With r2SCAN+rVV10, we obtain for single-layer GeSe with the SnS-type structure (at +2% strain along the zigzag axis with the other axis held, uniform polarization reversal at fixed lattice, s is the path length over all atoms) (remark: not checked against measurements) an energy at s = 0.18 Å relative to the initial state of 54.6 meV per 4-atom cell, an energy at s = 0.41 Å relative to the initial state of 268.1 meV per 4-atom cell, an energy at s = 0.62 Å relative to the initial state of 373.0 meV per 4-atom cell, an energy at s = 0.91 Å relative to the initial state of 258.0 meV per 4-atom cell and an energy at s = 1.13 Å relative to the initial state of 210.2 meV per 4-atom cell.